First-principles data

a photodiode's simulation (drift-diffusion, with HSE06's gap and AMSET on r2SCAN's bands) predicts that ZnInAsTe (R3m) has a bandwidth (BW) as a photodiode of 10.51 GHz, a bandwidth × quantum efficiency of 10.51 GHz, a photocurrent density at saturation of 1310.2 A/cm² and a QE at 355 nm of 100 %.
a photodiode's simulation (drift-diffusion, with HSE06's gap and carriers and r2SCAN's spectrum) gives Zn3BeO4 (I-42m, no. 121) (remark: for evenly absorbed light, since the calculation absorbs none) a bandwidth (BW) as a photodiode of 2.48 GHz and a photocurrent density at saturation of 498.3 A/cm².
a photodiode's simulation (drift-diffusion, with HSE06's gap and AMSET on r2SCAN's bands) gives Ag2W2O7 (silver ditungstate) (P-1, no. 2) (remark: relaxed again to a volume 8% smaller than its try's) a bandwidth (BW) as a photodiode of 0.24 GHz, a bandwidth × quantum efficiency of 0.24 GHz, a photocurrent density at saturation of 20.2 A/cm² and a QE at 248 nm of 100 %.
a photodiode's simulation (drift-diffusion from r2SCAN+rVV10 and HSE06, with an input set by hand) predicts that α-Bi4(P2Se6)3 (wavelength: 630, thickness: 600, diameter: 10, bias: 0.5, gap: HSE06, bands: semilocal, electron mobility: 10) (remark: with an input set by hand) has a bandwidth (BW) as a photodiode of 1.40 GHz, a QE at 630 nm of 76 %, a bandwidth × quantum efficiency of 1.06 GHz and a photocurrent density at saturation of 1165.9 A/cm².
a photodiode's simulation (drift-diffusion, with HSE06's gap and AMSET on r2SCAN's bands) gives defect chalcopyrite HgIn2Te4 a bandwidth (BW) as a photodiode of 12.71 GHz, a bandwidth × quantum efficiency of 12.71 GHz, a photocurrent density at saturation of 1084.2 A/cm² and a QE at 670 nm of 100 %.
a photodiode's simulation (drift-diffusion, with HSE06's gap and AMSET on r2SCAN's bands) predicts that wollastonite (calcium metasilicate) (P-1, no. 2) (remark: for evenly absorbed light, since the calculation absorbs none) has a bandwidth (BW) as a photodiode of 0.43 GHz and a photocurrent density at saturation of 134.1 A/cm².
a photodiode's simulation (drift-diffusion, with HSE06's gap and carriers and r2SCAN's spectrum) gives chalcopyrite magnesium silicon arsenide (I-42d, no. 122) (remark: for evenly absorbed light, since the calculation absorbs none) a bandwidth (BW) as a photodiode of 53.52 GHz and a photocurrent density at saturation of 21096.7 A/cm².
a photodiode's simulation (drift-diffusion, with HSE06's gap and AMSET on r2SCAN's bands) gives normal spinel magnesium indium sulfide a bandwidth (BW) as a photodiode of 1.13 GHz, a bandwidth × quantum efficiency of 0.95 GHz, a photocurrent density at saturation of 237.7 A/cm² and a QE at 355 nm of 84 %.